Simulation summary

Task: estimate the DFT (PBEsol) result for the band of the umbrella of SiH3 bonded to O (mixed with the Si-O stretch of O bonded to Hf and Si; one mode per cell) at the reacting site after the step Hf-O-H* + SiH3(NiPr2) → Hf-O-SiH3* + HNiPr2 (earlier: HfCl4 binds at O-H and loses Cl as HCl, then H2O replaces the grafted group's Cl with OH, releasing HCl (three times)) on (101) surface of α-cristobalite SiO₂ with 4.9 Q³ silanols/nm² (1.6 nm² cell) (remark: not checked against measurements; the product may have lower forms; rough, from few k-points).
Answer: infrared intensity per cell, sum of the two in-plane polarizations 170 km/mol

Q: What does r²SCAN+rVV10 give for the band of the C-C stretch of CH3 bonded to C (mixed with the N-C stretch of CH3 bonded to N; N-C stretch of CH2 bonded to C and N; the 2nd highest in wavenumber of 3 such; one mode per cell) at the reacting site after the step Si-H* + Hf(NEtMe)4 → Si-Hf(NEtMe)3* + HNEtMe on H-terminated Si(100)-(2×1) (one H per dimer atom) (1.2 nm² cell) (remark: not checked against measurements; the product may have lower forms)?
A: The surface-normal component of the infrared intensity per cell is 0.4 km/mol.

Task: estimate the rev-vdW-DF2 result for the band of the antisymmetric N-C stretch of CH3 bonded to N (mixed with the rock of CH3 bonded to N; the lower in wavenumber of 2 such; one mode per cell) at the reacting site after the step N-H* + Hf(NMe2)4 → N-Hf(NMe2)3* + HNMe2 on a-Si₃N₄ with 4.3 NH₂ sites/nm² and 4.3 NH sites/nm² (1.2 nm² cell) (remark: not checked against measurements; one small patch, and a learned potential made the glass; the product may have lower forms).
Answer: surface-normal component of the infrared intensity per cell 0.8 km/mol